Crystal & Method & Remark & log10(k$_{∞}$/cm³ molecule⁻¹ s⁻¹) at 100 °C & log10(k$_{∞}$/cm³ molecule⁻¹ s⁻¹) at 200 °C & log10(k$_{∞}$/cm³ molecule⁻¹ s⁻¹) at 300 °C & log10(k$_{∞}$/cm³ molecule⁻¹ s⁻¹) at 400 °C \\
\hline
the gas-phase abstraction NbF5 + H → NbF4 + HF & transition-state theory with Eckart tunneling on PBE0-D3(BJ)//ωB97X-D3(BJ) & not checked against measurements & -18.1 & -16.5 & -15.4 & -14.7 \\
protonolysis reaction MoF₆ + (CH₃)₂NNH₂ → Mo(CH₃N(CH₃)NH)F₅ + HF in the gas phase & transition-state theory with Eckart tunneling on r2SCAN-D4//ωB97X-D3(BJ) & the same calculation in ωB97M-V missed its lab check on rates & -18.6 & -18.0 & -17.5 & -17.2 \\